When B3PAs2 (Imm2) ((100)-plane biaxial strain: +2.4%) is calculated with r2SCAN, the mean atomic volume is 13.5 Å³/atom.